Within r2SCAN+rVV10, hexagonal La₃TiBi₅ (P6₃/mcm) is found to have a B0 of 60 GPa. Within r2SCAN+rVV10, tetragonal copper zinc silicon selenide (I4̄2m) is found to have a B0 of 75 GPa.